Calculated properties

## Ge2SnSiO8 (Pmmm)
r2SCAN meta-GGA results
remark: doubtful: it includes the strain energy of another functional's geometry
E_mix (ref. GeSiO4 and GeSnO4, both Pmmm): 32.48 meV atom⁻¹